DFT results

compound	symmetry	theory	result
RbCeNiSe3	Cmcm	r2SCAN+rVV10	minimum nickel–selenium bond distance d<sub>min</sub> 2.40 Å; minimum cerium–selenium bond distance d<sub>min</sub> 2.84 Å; minimum rubidium–selenium bond distance d<sub>min</sub> 3.42 Å
LiBa3Pu2O9	P1	r2SCAN+U	minimum plutonium–oxygen bond distance d<sub>min</sub> 1.98 Å; minimum lithium–oxygen bond distance d<sub>min</sub> 2.07 Å; minimum barium–oxygen bond distance d<sub>min</sub> 2.78 Å
LiBaFeF6	P312	r2SCAN+U	minimum iron–fluorine bond distance d<sub>min</sub> 1.94 Å; minimum lithium–fluorine bond distance d<sub>min</sub> 2.02 Å; minimum barium–fluorine bond distance d<sub>min</sub> 2.61 Å
YPdGa<sub>2</sub>Al<sub>4</sub>	P4/mmm	DFT (r2SCAN)	nearest-neighbour Ga–Ga distance 2.39 Å; minimum palladium–aluminum bond distance d<sub>min</sub> 2.53 Å; minimum yttrium–gallium bond distance d<sub>min</sub> 3.18 Å